HSE06 hybrid DFT run on CaRuCuSi2 (space group I-4m2), (100) surface, 6.0 Å film (remark: doubtful: it includes the strain energy of another functional's geometry) finished: surface energy = 1.45 J/m²
WC run on ScTiSi (space group P4/nmm), (001) surface, 7.2 Å film (remark: doubtful: it includes the strain energy of another functional's geometry) finished: surface energy = 1.11 J/m²
rSCAN run on tetragonal GeSc2Te4 (space group No. 119), (100) slab, 8.7 Å film (remark: doubtful: it includes the strain energy of another functional's geometry) finished: surface energy = 0.29 J/m²
HSE03 run on monoclinic SnPd6Mg5 (space group No. 10), (001) slab, 6.6 Å film (remark: doubtful: it includes the strain energy of another functional's geometry) finished: surface energy = 1.16 J/m²
HSE06 hybrid DFT run on V8Ir (space group I4/mmm), (100) surface, 17.8 Å film (remark: doubtful: it includes the strain energy of another functional's geometry) finished: surface energy = 3.13 J/m²
MACE-MPA-0 (machine-learned potential) run on monoclinic Nb2Ti5 (space group No. 15), (001) slab, 8.0 Å film finished: surface energy = 1.93 J/m²
DFT (PBEsol) run on orthorhombic InBi2SbTe6 (space group No. 44), (010) slab, 6.3 Å film finished: surface energy = 0.20 J/m²
r2SCAN meta-GGA run on rhombohedral Zn7Hf6 (space group No. 166), (10-11) slab, 8.8 Å film finished: surface energy = 1.97 J/m²
r2SCAN meta-GGA run on hexagonal Co3Ti (space group No. 194), (10-10) slab, 10.9 Å film (remark: doubtful) finished: surface energy = 2.51 J/m²
MACE-MPA-0 (machine-learned potential) run on SnGe4S2Se3 (space group R3m), (11-20) surface, 7.8 Å film finished: surface energy = 0.13 J/m²
PET-OMat-S (machine-learned potential) run on SrRhCoSi2 (space group I-4m2), (100) surface, 6.0 Å film finished: surface energy = 1.36 J/m²
DFT (PBEsol) run on Sr2ScO3F (space group P4/nmm), (100) surface, 8.0 Å film finished: surface energy = 0.77 J/m²
r²SCAN+rVV10 run on rhombohedral cesium hexafluoroaurate(V) (space group No. 166), (11-20) slab, 16.1 Å film finished: surface energy = 0.17 J/m²
HSE12s+SOC run on trigonal Cu2YLaSi2 (space group No. 164), (11-20) slab, 4.1 Å film (remark: doubtful: it includes the strain energy of another functional's geometry) finished: surface energy = 1.38 J/m²
DFT (PBEsol) run on Nb4AlB (space group P4/mcc), (101) surface, 7.7 Å film finished: surface energy = 2.75 J/m²
HSE06 hybrid DFT run on tetragonal AgFeZr4 (space group No. 124), (110) slab, 9.2 Å film (remark: doubtful: it includes the strain energy of another functional's geometry) finished: surface energy = 1.14 J/m²
PET-MAD-S 1.6 (machine-learned potential) run on orthorhombic Al3CuSc2YGe2 (space group No. 38), (010) slab, 5.9 Å film finished: surface energy = 1.37 J/m²
PET-MAD-S 1.6 (machine-learned potential) run on tetragonal RhTiBaP2 (space group No. 119), (100) slab, 5.9 Å film finished: surface energy = 1.47 J/m²
HSE06 hybrid DFT run on Pt5Zn2Al (space group Pbam), (100) surface, 13.5 Å film (remark: doubtful: it includes the strain energy of another functional's geometry) finished: surface energy = 1.91 J/m²
HSE06 hybrid DFT run on tetragonal AuNb3 (space group No. 123), (110) slab, 11.9 Å film (remark: doubtful: it includes the strain energy of another functional's geometry) finished: surface energy = 2.05 J/m²
DFT (PBEsol) run on trigonal CrTl2F6 (space group No. 164), (10-11) slab, 10.4 Å film finished: surface energy = 0.12 J/m²
DFT (PBEsol) run on fergusonite lutetium orthoniobate, (010) slab, 10.8 Å film finished: surface energy = 1.34 J/m²
HSE06 hybrid DFT run on Ni3Si4 (space group C2/m), (001) surface, 4.5 Å film (remark: doubtful: it includes the strain energy of another functional's geometry) finished: surface energy = 1.64 J/m²
HSE06 hybrid DFT run on hexagonal Zn6TiSc2 (space group No. 191), (10-10) slab, 12.8 Å film (remark: doubtful: it includes the strain energy of another functional's geometry) finished: surface energy = 1.52 J/m²
DFT (PBEsol) run on Ba2AgSbO6 (space group I4/m), (100) surface, 11.2 Å film finished: surface energy = 1.00 J/m²
EAM (force field) run on Co2Ag2Cu (space group R3m), (11-20) surface, 5.3 Å film finished: surface energy = 1.39 J/m²
HSE06 hybrid DFT run on tetragonal ZnCaBa (space group No. 129), (110) slab, 10.9 Å film (remark: doubtful: it includes the strain energy of another functional's geometry) finished: surface energy = 0.41 J/m²
r²SCAN+SOC run on rhombohedral MgSrSe2 (space group No. 166), (11-20) slab, 10.3 Å film finished: surface energy = 0.71 J/m²
EAM (force field) run on hexagonal Cu2NiCo3 (space group No. 187), (11-20) slab, 6.2 Å film finished: surface energy = 2.02 J/m²
HSE06 hybrid DFT run on Y2PdGa (space group Fm-3m), (110) surface, 9.9 Å film (remark: doubtful: it includes the strain energy of another functional's geometry) finished: surface energy = 0.98 J/m²
DFT-LDA run on KPtF6 (space group R-3), (11-20) surface, 11.2 Å film (remark: doubtful: it includes the strain energy of another functional's geometry) finished: surface energy = 0.29 J/m²
GAM run on tetragonal Cu3Pt (space group No. 139), (100) slab, 7.4 Å film (remark: doubtful: it includes the strain energy of another functional's geometry) finished: surface energy = 1.52 J/m²